Calculated properties

Task: estimate the r²SCAN+rVV10 result for a free-standing (001) film of 6 cation layers cut from polar orthorhombic (Pca21) Hf0.5Zr0.5O2 (polar axis c, Hf and Zr in alternate planes, with 1 HF taken up on each face per 26 Å² cell, faces named by its polarization as cut) (remark: not checked against measurements; the film left that phase as it relaxed, and what it became depends on the search).
Answer: excess normal force per unit width per face along the 5.04 Å cell edge (positive in tension) -3.08 N/m, excess in-plane normal force per unit width per face perpendicular to the 5.04 Å cell edge (positive in tension) 4.33 N/m and magnitude of the shear component of the excess stress per face along the 5.04 Å axis 1.58 N/m